1. H$_8$Ni$_3$P$_2$O$_{12}$ [P2$_1$/c]: HSE06 hybrid DFT formation enthalpy -1.6 eV per atom
2. cobalt disilicide (CoSi$_2$) [Pnnm]: DFT-LDA formation enthalpy -0.3 eV per atom; vs experimental value: CoSi2 (Fm-3m): formation enthalpy = -24.6 kcal/mol (298 K)
3. Zn$_3$HgPb$_3$S$_7$ [R3m]: r2SCAN meta-GGA formation enthalpy -0.6 eV per atom
4. BaAuZn2Ga [I4mm]: MACE-MPA-0 (machine-learned potential) formation enthalpy -0.4 eV per atom
5. Mg2Pb3S3Se2 [R-3m]: AM05 (remark: doubtful: it includes the strain energy of another functional's geometry) formation enthalpy -0.9 eV per atom
6. V$_2$TaC$_2$ [Immm]: r²SCAN+rVV10 (remark: doubtful: it includes the strain energy of another functional's geometry) formation enthalpy -0.7 eV per atom
7. SnCa$_3$Se$_4$ [P4/mmm]: MACE-MPA-0 (machine-learned potential) formation enthalpy -1.6 eV per atom
8. ReV [Pm$\bar{3}$m]: HSE06 hybrid DFT (remark: doubtful: it includes the strain energy of another functional's geometry) formation enthalpy -0.5 eV per atom